{"formula": "ordered Zr0.5Ti0.5Si", "sg": "Pmn21, No. 31", "case": "(100) surface plane, 3.7 Å film", "xc": "PBE", "density of states within about 0.2 eV of the Fermi energy [states/eV per atom]": 0.723}
{"formula": "AlB2-type VB2", "sg": "P6/mmm, No. 191", "case": "(11-20) surface plane, 9.0 Å film", "xc": "PBE", "density of states within about 0.2 eV of the Fermi energy [states/eV per atom]": 0.444}
{"formula": "TlGaSeTe", "sg": "R3m", "case": "sheet, 3 layers", "xc": "PBE+D3", "density of states within about 0.2 eV of the Fermi energy [states/eV per atom]": 0.100}
{"formula": "Ni3Al4", "sg": "C2/m, No. 12", "xc": "PBEsol", "density of states within about 0.2 eV of the Fermi energy [states/eV per atom]": 0.506}
{"formula": "Cu2SnBi", "sg": "P-6m2, No. 187", "case": "(11-20) surface plane, 6.4 Å film", "xc": "PBE+D3", "remark": "doubtful", "density of states within about 0.2 eV of the Fermi energy [states/eV per atom]": 0.453}
{"formula": "Y2Sc2Si3", "sg": "P-6m2, No. 187", "case": "(11-20) surface plane, 9.4 Å film", "xc": "r²SCAN", "density of states within about 0.2 eV of the Fermi energy [states/eV per atom]": 0.708}
{"formula": "V5S4", "sg": "I4/m", "xc": "r²SCAN", "density of states within about 0.2 eV of the Fermi energy [states/eV per atom]": 0.557}
{"formula": "HfZrTaSe6", "sg": "P312, No. 149", "case": "atomically thin sheet, 1 layer", "xc": "rev-vdW-DF2", "density of states within about 0.2 eV of the Fermi energy [states/eV per atom]": 0.400}